Calculated properties

Calculations on a sheet of CoCl2 (+1.5% uniaxial strain along a shortest lattice vector) with r2SCAN meta-GGA yield a min. optical phonon freq. at Γ (imag. as negative) of 156.7 cm-1.
With DFT-LDA, we obtain for InBNP [P3m1] a min. optical phonon freq. at Γ (imag. as negative) of 36.14 cm-1.
With SevenNet-0 (machine-learned potential), we obtain for MoFeCo₂P₂ [P-62m, hexagonal] a min. optical phonon freq. at Γ (imag. as negative) of 37.69 cm-1.
Calculations on Ni₆MoSi₆ [P6/mmm, hexagonal] with PET-OMat-S (machine-learned potential) yield a min. optical phonon freq. at Γ (imag. as negative) of -60.29 cm-1.
With DFT (PBE), we obtain for Sn₅ZnP₂BiAs [Amm2, orthorhombic] a min. optical phonon freq. at Γ (imag. as negative) of -60.86 cm-1.
Calculations on InSe [I4/mcm] (on the lattice of InTe) with DFT (PBEsol) yield a min. optical phonon freq. at Γ (imag. as negative) of -36.10 cm-1.
With DFT-LDA, we obtain for RuSi₂ [Fm-3m, cubic] (in the unit cell of NiSi₂) a min. optical phonon freq. at Γ (imag. as negative) of 366.4 cm-1.
Calculations on lanthanum lutetium oxide (LaLuO₃) [P3m1, trigonal] (under biaxial strain of -2.4% in the (0001) plane) with DFT (PBE) yield a min. optical phonon freq. at Γ (imag. as negative) of 94.60 cm-1.
With DFT (PBEsol), we obtain for Hf2ZrTiO8 [Cmmm] (+2.4% biaxial strain in the (010) plane) a min. optical phonon freq. at Γ (imag. as negative) of -97.84 cm-1, a mean electronic dielectric constant ε∞ of 5.579 and a static refractive index n(0) averaged over directions of 2.362.
With rev-vdW-DF2, we obtain for carbon (C) [Fmmm, orthorhombic] (uniaxial strain ∥ [100]: -1%) a min. optical phonon freq. at Γ (imag. as negative) of 854.7 cm-1.
With PET-OMat-S+D3(BJ) (machine-learned potential), we obtain for indium monotelluride (InTe) [P-6m2, hexagonal] (under biaxial strain of +0.75% in the (0001) plane) a min. optical phonon freq. at Γ (imag. as negative) of 18.94 cm-1.
Calculations on hcp cobalt [P6₃/mmc, hexagonal] (under an applied pressure of 10 GPa) with PET-OMat-S (machine-learned potential) yield a min. optical phonon freq. at Γ (imag. as negative) of 218.3 cm-1.
Calculations on lanthanum yttrium oxide (LaYO₃) [P3m1, trigonal] (+3% [11-20] uniaxial strain, lateral dimensions fixed) with DFT (PBEsol) yield a min. optical phonon freq. at Γ (imag. as negative) of 115.0 cm-1, a mean electronic dielectric constant ε∞ of 4.693 and a static refractive index n(0) averaged over directions of 2.166.
With PET-OMat-S (machine-learned potential), we obtain for Sn₆C₅ [C2/m, monoclinic] a min. optical phonon freq. at Γ (imag. as negative) of 74.32 cm-1.
With PET-OMat-S (machine-learned potential), we obtain for ordered CdS₀.₂₅Se₀.₂₅Te₀.₅ [Pm, monoclinic] (under biaxial strain of -1.5% in the (001) plane) a min. optical phonon freq. at Γ (imag. as negative) of 23.87 cm-1.
With MACE-MPA-0 (machine-learned potential), we obtain for Pt₆AgIn [P4/mmm, tetragonal] a min. optical phonon freq. at Γ (imag. as negative) of 64.30 cm-1.